Calculated properties

a 6-layer stack of WSe2 in AbA BcB AbA BcB AbA BcB stacking, sites lettered from the bottom, anions in capitals by r2SCAN+rVV10 (remark: not checked against measurements) → share of the CBM partial charge density in layer 5 from the bottom 20 %, share of the CBM partial charge density in layer 6 from the bottom 6 %